Compound	System	Method	Remark	Result
elementary step *Al(CH$_{3}$)$_{3}$F + *WOF$_{3}$ → *Al(CH$_{3}$)$_{2}$F + *WO(CH$_{3}$)F$_{3}$ on the W(110) surface	-	harmonic transition-state theory on rev-vdW-DF2	this method missed its lab check on barriers; a bond is so stretched that an adsorbate may be little more than its pieces; a lower path, on which other bonds change too, may exist; further bonds break past the saddle	log10 k$_{b}$ (s⁻¹ per site, unit coverages) at 300 °C -2.7
reaction Pt(MeCp)* → Pt(cyclo[C(CH2)CHCHCHCH])* + H* on Pt(111)	-	harmonic transition-state theory on r2SCAN+rVV10//rev-vdW-DF2	the same calculation in rev-vdW-DF2 missed its lab check on barriers; an adsorbate's ring lies on the surface, and has nearly left its metal; the barrier may be too low, as DFT didn't follow the whole path	log10 k$_{b}$ (s⁻¹ per site, unit coverages) at 300 °C 3.2
step HCHO* → HCO* + H* on p-cymene-precovered Ru(0001) (0.6 p-cymene/nm²)	1.59 nm² cell, cymene: p-cymene	harmonic transition-state theory on rev-vdW-DF2	this method missed its lab check on clean surfaces' barriers; an adsorbed state may be short-lived	log10 k$_{b}$ (s⁻¹ per site, unit coverages) at 300 °C 9.1
CH$_{3}$OH(ads) → CH$_{3}$O(ads) + H(ads) on Mo(110) at an I precoverage of 6.2 nm⁻²	1.12 nm² surface supercell	harmonic transition-state theory on RPBE//rev-vdW-DF2	-	log10 k$_{b}$ (s⁻¹ per site, unit coverages) at 300 °C 0.8
AlI$_{3}$(a) → AlI$_{2}$(a) + I(a) on the Al-terminated (100) face of NiAl	-	harmonic transition-state theory on rev-vdW-DF2	this method missed its lab check on barriers; an adsorbate has partly split; it probably has a faster way to split	log10 k$_{b}$ (s⁻¹ per site, unit coverages) at 300 °C 8.2
the reaction SiH3Cl* → SiH3* + Cl* on Si-terminated TaSi2(10-12) precovered with 3.9 N(CH3)2 per nm²	1.53 nm² cell	harmonic transition-state theory on rev-vdW-DF2	this method missed its lab check on clean surfaces' barriers; the surface itself rearranges; the layer rearranges into a higher form than its reference, and a lower one may exist	log10 k$_{b}$ (s⁻¹ per site, unit coverages) at 300 °C -0.4
cyclo[C(CH$_{3}$)(SiCl$_{3}$)CHCHCHCH](ads) → cyclo[C(CH$_{3}$)(SiCl$_{2}$)CHCHCHCH](ads) + Cl(ads) on Si-terminated HfSi(210) (axis convention b < c < a)	-	harmonic transition-state theory on RPBE//rev-vdW-DF2	-	log10 k$_{b}$ (s⁻¹ per site, unit coverages) at 300 °C -10.2; log₁₀ of the surface reaction probability per collision from the gas phase at 300 °C -18.7
SiH$_{2}$Cl$_{2}$* → SiH$_{2}$Cl* + Cl* on Si-terminated C54-TiSi$_{2}$(111) with preadsorbed CH$_{3}$CH(CH$_{3}$)O at 4.4 nm⁻²	1.36 nm² surface supercell	harmonic transition-state theory on optB88-vdW//rev-vdW-DF2	the same calculation in rev-vdW-DF2 missed its lab check on clean surfaces' barriers; the surface itself rearranges; the layer rearranges into a higher form than its reference, and a lower one may exist; the layer has a lower arrangement that the search missed; counts from the reactant's rearranged layer; the top may be too high, as its layer is in a higher form than the reactant's; the search may have missed a lower arrangement of the layer; getting through the layer probably has a higher barrier	log10 k$_{b}$ (s⁻¹ per site, unit coverages) at 300 °C 6.0
the reaction CH2CH2I* → C2H4* + I* on Co(0001)	-	harmonic transition-state theory on rev-vdW-DF2	this method missed its lab check on barriers; no saddle, as the path falls straight to the products; a reactant or product has no intact minimum	log10 k$_{b}$ (s⁻¹ per site, unit coverages) at 300 °C -6.5
the reaction SiH2I2* → SiHI2* + H* on Ni/Si-terminated NiSi(111) precovered with 5.2 I per nm²	1.16 nm² cell	harmonic transition-state theory on optB88-vdW//rev-vdW-DF2	the same calculation in rev-vdW-DF2 missed its lab check on clean surfaces' barriers; the layer rearranges into a higher form than its reference, and a lower one may exist; an adsorbed state may be short-lived	log10 k$_{b}$ (s⁻¹ per site, unit coverages) at 300 °C 7.6
reaction NiCp(NO)* + H* → Ni(NO)* + CpH* on Ni(111)	-	harmonic transition-state theory on optB88-vdW//rev-vdW-DF2	the same calculation in rev-vdW-DF2 missed its lab check on barriers; a ligand is bound by another atom than usual; the path's real top is probably higher; only an estimate, as no saddle converged	log10 k$_{b}$ (s⁻¹ per site, unit coverages) at 300 °C 7.6
step N$_{2}$O* → N$_{2}$* + O* on hfac-precovered Ir(111) (1.9 hfac/nm²)	1.61 nm² cell, hfac: hexafluoroacetylacetonate	harmonic transition-state theory on RPBE//rev-vdW-DF2	-	log10 k$_{b}$ (s⁻¹ per site, unit coverages) at 300 °C -8.6; base-10 logarithm of the reaction probability per incident gas molecule at 300 °C, if not blocked by the layer -11.9
reaction Ir(CH2CHCH2)(CH2CCH2)* → Ir(CH2CHCH2)* + CH2CCH2* on Si-terminated IrSi(011) (axes b < a < c) precovered with 15.3 Si per nm²	1.57 nm² surface supercell	harmonic transition-state theory on rev-vdW-DF2	this method missed its lab check on clean surfaces' barriers; the surface itself rearranges; an adsorbed state may be short-lived; the saddle has no imaginary mode on a rigid slab; the layer is metastable; the saddle is mainly another motion than the bond's breaking	log10 k$_{b}$ (s⁻¹ per site, unit coverages) at 300 °C -10.3
reaction Rh(MeCp)(chd)* + O* → Rh(cyclo[CH2CHCHCHCHCH])(MeCp)* + OH* on Rh(111)	chd: 1,3-cyclohexadiene	harmonic transition-state theory on r2SCAN+rVV10//rev-vdW-DF2	the same calculation in rev-vdW-DF2 missed its lab check on barriers; an adsorbate's ring lies on the surface, and has nearly left its metal; the slab's lower magnetic state isn't used	log10 k$_{b}$ (s⁻¹ per site, unit coverages) at 300 °C -18.3
the reaction Cu(cyclo[CCHCHCHCH])* → Cu* + cyclo[CCHCHCHCH]* on Cu(111)	-	harmonic transition-state theory on RPBE//rev-vdW-DF2	-	log10 k$_{b}$ (s⁻¹ per site, unit coverages) at 300 °C 11.5
the reaction Si2H6* → 2 SiH3* on Si-terminated NbSi2(10-12) precovered with 3.9 N(CH3)2 per nm²	1.53 nm² cell	harmonic transition-state theory on RPBE//rev-vdW-DF2	the layer rearranges into a higher form than its reference, and a lower one may exist; an earlier saddle may be higher	log10 k$_{b}$ (s⁻¹ per site, unit coverages) at 300 °C 7.0; base-10 logarithm of the reaction probability per incident gas molecule at 300 °C, if not blocked by the layer -18.2
the reaction Sc(Me-amd)Cp2* → ScCp2* + Me-amd* on Sc/Si-terminated ScSi(010) (axes c < a < b)	Me-amd: N,N'-dimethylacetamidinate	harmonic transition-state theory on RPBE//rev-vdW-DF2	-	log10 k$_{b}$ (s⁻¹ per site, unit coverages) at 300 °C -0.2; log₁₀ of the surface reaction probability per collision from the gas phase at 300 °C -13.5
*TiCl$_{4}$ + *SiI$_{3}$ → *TiCl$_{3}$ + *SiClI$_{3}$ on the mixed Si/Ti-terminated Ti$_{5}$Si$_{3}$(0001) surface	-	harmonic transition-state theory on r2SCAN+rVV10//rev-vdW-DF2	the same calculation in rev-vdW-DF2 missed its lab check on barriers; run without spin, with rev-vdW-DF2's change with spin added; the program warned about an electronic state; an adsorbed state has a lower form, perhaps behind a barrier; a pose with a barely broken bond is lower; close to its periodic image, so may depend on the cell's size; a much lower path may exist; the path's real top is probably higher; only an estimate, as no saddle converged	log10 k$_{b}$ (s⁻¹ per site, unit coverages) at 300 °C 2.0
reaction Co(CH3CH(CH2)CH3)(tmeda)Cl* → Co(tmeda)Cl* + CH3CH(CH2)CH3* on Al/Co-terminated CoAl(110)	tmeda: tetramethylethylenediamine	harmonic transition-state theory on r2SCAN+rVV10//rev-vdW-DF2	the same calculation in rev-vdW-DF2 missed its lab check on barriers; the energy of spin polarization is rev-vdW-DF2's; may be too high, as its change with spin is borrowed; no saddle was found on the path; the slab's lower magnetic state isn't used; further bonds break past the saddle	log10 k$_{b}$ (s⁻¹ per site, unit coverages) at 300 °C 5.9
the reaction Ni(tmeda)(C2H5)Cl* → Ni(tmeda)Cl* + C2H5* on Al-terminated Ni2Al3(10-11)	tmeda: tetramethylethylenediamine	harmonic transition-state theory on r2SCAN+rVV10//rev-vdW-DF2	the same calculation in rev-vdW-DF2 missed its lab check on barriers	log10 k$_{b}$ (s⁻¹ per site, unit coverages) at 300 °C -4.9
reaction Cu(hfac)(vtms)* → Cu(vtms)* + hfac* on Al/Cu-terminated θ-CuAl2(101)	hfac: hexafluoroacetylacetonate, vtms: vinyltrimethylsilane, SiC5H12	harmonic transition-state theory on rev-vdW-DF2	this method missed its lab check on barriers; the surface itself rearranges	log10 k$_{b}$ (s⁻¹ per site, unit coverages) at 300 °C 5.0
surface reaction Mo(HBr)(NH)Br(ads) → Mo(NH)Br(ads) + HBr(ads) on Mo/N-terminated β-Mo$_{2}$N(001)	-	harmonic transition-state theory on r2SCAN+rVV10//rev-vdW-DF2	the same calculation in rev-vdW-DF2 missed its lab check on barriers	log10 k$_{b}$ (s⁻¹ per site, unit coverages) at 300 °C 5.3
Al(C$_{2}$H$_{5}$)$_{2}$* + ZrF$_{4}$* → Al(C$_{2}$H$_{5}$)$_{2}$F* + ZrF$_{3}$* on the Al-terminated D023 ZrAl$_{3}$(110) surface	-	harmonic transition-state theory on r2SCAN+rVV10//rev-vdW-DF2	the same calculation in rev-vdW-DF2 missed its lab check on barriers; a reactant or product has no intact minimum	log10 k$_{b}$ (s⁻¹ per site, unit coverages) at 300 °C 9.2
elementary step AlH$_{3}$Cl* → AlH$_{2}$Cl* + H* at the Al/Ru-terminated (110) surface of RuAl	-	harmonic transition-state theory on r2SCAN+rVV10//rev-vdW-DF2	the same calculation in rev-vdW-DF2 missed its lab check on barriers; the slab's lower magnetic state isn't used	log10 k$_{b}$ (s⁻¹ per site, unit coverages) at 300 °C 2.7